Calculated properties

Formula	Space group	Functional	Remark	Result
HfO2: monoclinic HfO2 with 2 O added, in charge state −2, structure 028ea2	-	r2SCAN meta-GGA	-	energy from the start -0.44 eV
orthorhombic ThRhZn (210) surface	Pnma, No. 62	PET-MAD, on structures that it relaxed and DFT didn't	on (210), nearest to Rh and Th	energy of CH4's fragments side by side by a learned potential, which relaxed the structures 0.08 eV